When CHCHCCHCHO on Ru(0001) is calculated with RPBE//rev-vdW-DF2 (remark: the same calculation in rev-vdW-DF2 missed its lab check), the formation energy referenced to gas-phase CH4, H2O and H2 is 6.47 eV.
We ran optB88-vdW//rev-vdW-DF2 on Mo(PF2)2(PF3)2 on Mo(110) (remark: the same calculation in rev-vdW-DF2 missed its lab check; some starts fell apart, so it may be short-lived) and found that its formation energy referenced to solid Mo and gas-phase HF, PH3 and H2 is -10.40 eV.
When one N atom replacing one O atom in a-InGaZnO4 at a reduced density of 4.75 g/cm³ (at an O site originally bonded to Ga at 1.86 Å, Zn at 1.96 Å, Zn at 2.00 Å, Zn at 2.07 Å, Fermi level at the conduction band minimum, against ½N2 and ½O2) is calculated with r²SCAN (remark: a learned potential made the glass; not checked against measurements, and a related check on crystals missed; a single hole may be bound too weakly; one site in one model), the ΔE_f (charge 0) is 4.74 eV.